Simulation summary

Q: What does B2GP-PLYP-D3(BJ)//ωB97X-D3(BJ) give for the gas-phase dissociative electron attachment e⁻ + Nb(tBu)F4 → Nb(tBu)F3 + F⁻ (remark: not checked against measurements)?
A: The thermochemical threshold E_th(0 K) is 2.00 eV.

Q: What does B2GP-PLYP-D3(BJ)//ωB97X-D3(BJ) give for the gas-phase dissociative electron attachment e⁻ + Cu(Me-amd)2 → Cu(Me-amd) + Me-amd⁻ (Me-amd: N,N'-dimethylacetamidinato) (remark: not checked against measurements)?
A: The thermochemical threshold E_th(0 K) is 0.66 eV.

Q: What does ωB97M-V//ωB97X-D3(BJ) give for the gas-phase dissociative electron attachment e⁻ + La(NH2)(NEtMe)2 → La(NH2)(NEtMe)⁻ + NEtMe (remark: not checked against measurements)?
A: The thermochemical threshold E_th(0 K) is 2.89 eV.

Task: estimate the PBE0-D3(BJ)//ωB97X-D3(BJ) result for the gas-phase dissociative electron attachment e⁻ + ScCl2(OtBu) → ScCl2 + OtBu⁻ (remark: not checked against measurements).
Answer: thermochemical threshold E_th(0 K) 3.46 eV